Calculated properties

[hybrid DFT (HSE06)] hexagonal Y2O3 [P-3m1], (10-11)-oriented surface, 22.1 Å thick: EA = 1.08 eV [experiment: Y2O3 (Ia-3): electron affinity = 1.84 eV]
[hybrid DFT (HSE06)] Ge3Se4 [C2/m], (010) surface, 7.4 Å film (remark: doubtful: this k-mesh is coarse for a metal): EA = 4.54 eV
[DFT (PBEsol)] inverse perovskite Ba3GeO [Pnma], (001)-oriented surface, 3.7 Å thick: EA = 2.17 eV
[HLE16] ZrTeS4, sheet: EA = 6.28 eV
[DFT (LDA)] PbBrI [Pnma], (110) surface, 10.0 Å film: EA = 3.79 eV
[DFT (r2SCAN)] Hg1 S1 Te3 Zn3 [Amm2], (010)-oriented surface, 17.0 Å thick: EA = 4.88 eV
[mTASK] Al1 Cu1 Se1 Te1 [Cc], (010)-oriented surface, 8.2 Å thick: EA = 2.88 eV
[HSEsol] Ca2VO4 [Pbam], (010) surface, 4.6 Å film: EA = 1.08 eV
[DFT (LDA)] O4 Ti1 Zr1 [P-42_1m], (100)-oriented surface, 11.8 Å thick: EA = 5.08 eV
[DFT (r2SCAN)] NaCdSbS3 [C2/c], (110) surface, 8.5 Å film: EA = 4.19 eV
[mBEEF] Pt4 S3 Se7 V1 [Cm], 2D sheet, 2-layer (remark: doubtful): EA = 5.37 eV
[r²SCAN+SOC] Sb2 Sr2 Te1 [I4/mmm], (100)-oriented surface, 8.6 Å thick: EA = 3.78 eV
[GAM] C1 Ge3 Si2 [P3m1], (11-20)-oriented surface, 3.7 Å thick: EA = 4.06 eV
[hybrid DFT (HSE06)] Ag1 Cd1 Na1 Se2 [P3m1], (11-20)-oriented surface, 4.3 Å thick: EA = 2.46 eV
[WC] Cu1 Hg1 In1 Te3 [Cm], (010)-oriented surface, 11.1 Å thick: EA = 4.18 eV
[DFT (r2SCAN)] Al2 As1 P1 [Pca2_1], (100)-oriented surface, 3.4 Å thick: EA = 3.67 eV
[rVV10] Bi2 I2 S1 Te1 [Pm], 2D sheet, 1-layer-thick film (remark: doubtful): EA = 4.86 eV
[HISS] Cd1 Hg1 S3 Zn1 [P2_1], (100)-oriented surface, 18.1 Å thick: EA = 4.17 eV
[r²SCAN+rVV10] Al1 B2 N3 [P6_3/mcm], 2D sheet, 2-layer: EA = 1.63 eV
[DFT (PBEsol)] CsKNa2Te2 [P-3m1], (10-10) surface, 4.6 Å film: EA = 2.15 eV
[DFT (r2SCAN)] H1 La1 O1 [R-3m], (11-20)-oriented surface, 10.0 Å thick: EA = 1.05 eV
[HSEsol] Rb2RuCl5Br [I4mm], (100) surface, 14.1 Å film: EA = 5.65 eV
[HSE06+D3(BJ)] In1 Sn1 Te1 [R-3m], 2D sheet, 1-layer-thick film: EA = 4.19 eV
[DFT (PBEsol)] Ga2Al3As3Sb2 [Imm2], (100) surface, 8.3 Å film: EA = 4.20 eV
[r²SCAN+rVV10] I5 In1 Tl4 [Immm], (010)-oriented surface, 10.3 Å thick: EA = 2.86 eV
[hybrid DFT (HSE06)] Au1 Cu1 Rb2 Te2 [C2/m], (100)-oriented surface, 8.0 Å thick: EA = 1.77 eV
[r²SCAN+rVV10] Cu2 O4 Sc1 Y1 [P-3m1], (11-20)-oriented surface, 8.4 Å thick: EA = 1.64 eV
[hybrid DFT (HSE06)] Mg1 Se4 Te1 Zn4 [Imm2], (100)-oriented surface, 8.2 Å thick: EA = 3.41 eV
[DFT (PBEsol)] Cd3 Mg1 S2 Se2 [R3m], (11-20)-oriented surface, 10.5 Å thick: EA = 4.23 eV
[r²SCAN+D4] As1 Ga3 In1 P3 [R3m], (11-20)-oriented surface, 7.9 Å thick: EA = 3.97 eV
[DFT (r2SCAN)] Pb3 S2 Te3 Zn2 [Cm], (010)-oriented surface, 6.1 Å thick: EA = 4.63 eV
[vdW-DF3-opt2] Ge1 Hf1 Ni1 [F-43m], (110)-oriented surface, 8.2 Å thick: EA = 4.31 eV